| Compound | Space group | Functional | Computed band gap [eV] |
|---|---|---|---|
| CuHf3V8O24 | P-1 | PBE0 | 3.18 |